## Sr2V3O9 (Cc, #9)
r2SCAN+U results
compression modulus: 90 GPa